DFT results

When the initial uptake of HfCl4 after the inhibitor acetic acid (100 Pa; a layer with a one-molecule gap in each cell wherever it stays) on TiN(111) with a full O layer on the sites of the next N layer and one third of the O terminated by H, versus amorphous SiO₂ (4.1 OH/nm²) (precursor pressure at the surface 10 Pa) is calculated with transition-state theory on optB88-vdW//r²SCAN+rVV10 (no better than guessing on published processes) (remark: r2SCAN+rVV10 missed its lab check on sticking probabilities; first steps on ideal surfaces, not a film's selectivity; one patch of a glass that a learned potential made; the slab has a lower form; this approach missed its lab check on selectivity; uptake on SiO2 may be too low; uptake on oxidised TiN is rough), the log10(rate on oxidised TiN / rate on SiO₂) at 150 °C is 0.0.